Calculated properties

NiCoGeSi in No. 4, under uniaxial strain of +3.6% in the [010] direction, other dimensions fixed / LDA / D(E) averaged from about 0.2 eV below to about 0.2 eV above EF 0.463 states/eV per atom / energy relative to the unstrained structure 11.68 meV per atom / σ_uniaxial (tensile > 0) 8.419 GPa
ReWS₄ in No. 187 / PBE+D3(BJ) / D(E) averaged from about 0.2 eV below to about 0.2 eV above EF 0.593 states/eV per atom
Si2GeSn in P3m1, -2.25% uniaxial strain along [1-100] / r²SCAN / D(E) averaged from about 0.2 eV below to about 0.2 eV above EF 0.073 states/eV per atom / energy relative to the unstrained structure 4.514 meV per atom / σ_uniaxial (tensile > 0) -2.558 GPa
ZrMoN₂ in No. 58 / r²SCAN / D(E) averaged from about 0.2 eV below to about 0.2 eV above EF 0.446 states/eV per atom